First-principles data

DFT (PBEsol) run on CsLaAs (Imm2, #44) finished: density of states N(E) averaged over approximately EF ± 0.2 eV = 0.801 states/eV per atom
DFT-LDA run on C8H8O2Te2 (P-1, #2), at 6 gigapascals finished: density of states N(E) averaged over approximately EF ± 0.4 eV = 0.084 states/eV per atom
r2SCAN meta-GGA run on TaNbCo2Si4 (P-4m2) finished: mean atomic volume = 13.2 A^3/atom
r2SCAN meta-GGA run on Zr2Ta2C3 (C2/m), at 1.5 GPa finished: mean atomic volume = 13.6 A^3/atom